DFT results

HCHO on the (110) surface of tungsten by detailed balance with unit sticking on RPBE//rev-vdW-DF2 (remark: the same calculation in rev-vdW-DF2 missed its lab check on binding energies) → lg(k_des/s⁻¹) at T = 200 °C 0.0, lg(k_des/s⁻¹) at T = 300 °C 3.0, lg(k_des/s⁻¹) at T = 400 °C 5.1